r²SCAN+rVV10//rev-vdW-DF2 predicts that SiClCH2CHCH2* → CH2CHCH2* + SiCl* over Ni-terminated δ-Ni2Si (100) (b < a < c) (remark: the same calculation in rev-vdW-DF2 missed its lab check; the surface itself rearranges) has an activation barrier from the adsorbed reactant of 0.76 eV.
r²SCAN+rVV10//rev-vdW-DF2 predicts that CH3C(C)(CH2)NH2* → CH3C(C)CH2* + NH2* on the Mo/N-terminated β-Mo2N(001) surface (remark: the same calculation in rev-vdW-DF2 missed its lab check) has an activation barrier from the adsorbed reactant of 1.08 eV.
RPBE//rev-vdW-DF2 gives the reaction (Cp)* → CHCHCHCHCH* on Si-terminated MnP-type RhSi(011) (axes b < a < c) an activation barrier from the adsorbed reactant of 1.83 eV.
rev-vdW-DF2 gives the reaction RuCp2* → Ru(cyclo[CCHCHCHCH])(Cp)* + H* on Ru(0001) precovered with 1.3 (Cp) per nm² (1.59 nm² of surface per periodic cell) (remark: this method missed its lab check on clean surfaces' barriers) an activation barrier from the adsorbed reactant of 0.10 eV.
optB88-vdW//rev-vdW-DF2 predicts that the dissociation of SiHF3* into SiF3* and H* on Si-terminated hexagonal MoSi2(10-11) (remark: the same calculation in rev-vdW-DF2 missed its lab check; the saddle is mainly another motion than the bond's breaking) has an activation barrier from the adsorbed reactant of 0.49 eV and an energy of the transition state relative to the gas-phase reactant of 0.19 eV.
r²SCAN+rVV10//rev-vdW-DF2 predicts that SiCl2N(CH3)2* -> SiClN(CH3)2* + Cl* on PtSi(011) with Si termination, in the b < a < c setting (remark: the same calculation in rev-vdW-DF2 missed its lab check) has an activation barrier from the adsorbed reactant of 0.65 eV.
rev-vdW-DF2 predicts that the reaction N2H4* → 2 NH2* on W(110) (remark: this method missed its lab check) has an activation barrier from the adsorbed reactant of 0.25 eV and an energy of the transition state relative to the gas-phase reactant of -1.59 eV.
optB88-vdW//rev-vdW-DF2 predicts that the reaction RhO(MeCp)* → Rh(MeCp)* + O* on Rh(211) (remark: the same calculation in rev-vdW-DF2 missed its lab check) has an activation barrier from the adsorbed reactant of 0.09 eV.